DFT results

TASK run on H interstitial near the o-Hf0.5Zr0.5O2(100)/a-SiO2 interface, 6.4 Å into the amorphous SiO2 from interface 1, bonded to 1 O at charge +1, bonded to 1 Si at charge -1 (remark: one site in one model; a metastable level in HSE06; the H stays a proton, with its electrons on the stack's own atoms; the same calculation in HSE06 missed its lab check) finished: thermodynamic transition level (+1/0) with respect to the valence band maximum of orthorhombic Hf0.5Zr0.5O2 = 3.84 eV
r²SCAN run on an O vacancy with added F near the interface of orthorhombic Hf0.5Zr0.5O2(100) on amorphous Al2O3, 0.0 Å into the amorphous Al2O3 from interface 1 (remark: one site in one model; one charge is only metastable; the glass itself may hold the carrier; the same calculation in HSE06 missed its lab check) finished: thermodynamic transition level (+1/0) with respect to the valence band maximum of orthorhombic Hf0.5Zr0.5O2 = 4.46 eV, thermodynamic transition level (+1/-1) with respect to the valence band maximum of orthorhombic Hf0.5Zr0.5O2 = 4.47 eV, thermodynamic transition level (0/-1) with respect to the valence band maximum of orthorhombic Hf0.5Zr0.5O2 = 4.49 eV